{"formula": "Au8CuGe2", "sg": "#12", "case": "(010) surface, thickness t = 5.3 Å", "xc": "HISS", "remark": "doubtful: it includes the strain energy of another functional's geometry", "surface energy γ [J/m²]": 0.78}
{"formula": "In2Al2BAs5", "sg": "R3m", "case": "(11-20) surface, 6.0 Å film", "xc": "TM", "remark": "doubtful: it includes the strain energy of another functional's geometry", "surface energy γ [J/m²]": 0.47}
{"formula": "TaNiSi", "sg": "R-3m", "case": "(10-11) surface, 13.2 Å film", "xc": "MS-PBEl", "remark": "doubtful: it includes the strain energy of another functional's geometry", "surface energy γ [J/m²]": 2.33}
{"formula": "SrN", "sg": "C2/m", "case": "(001) surface, 19.9 Å film", "xc": "HISS", "remark": "doubtful: it includes the strain energy of another functional's geometry", "surface energy γ [J/m²]": 0.53}
{"formula": "BaCo2N2", "sg": "#140", "case": "(101) surface, thickness t = 10.0 Å", "xc": "PET-OMat-S (machine-learned potential)", "surface energy γ [J/m²]": 0.84}
{"formula": "SnGeSiO6", "sg": "#149", "case": "(11-20) surface, thickness t = 7.2 Å", "xc": "rigid-ion Morse (force field)", "surface energy γ [J/m²]": 1.79}
{"formula": "Pt8Te", "sg": "#139", "case": "(001) surface, thickness t = 4.0 Å", "xc": "r2SCAN meta-GGA", "surface energy γ [J/m²]": 1.64}
{"formula": "KErTe2", "sg": "#166", "case": "(11-20) surface, thickness t = 4.4 Å", "xc": "PET-OMat-S (machine-learned potential)", "surface energy γ [J/m²]": 0.28}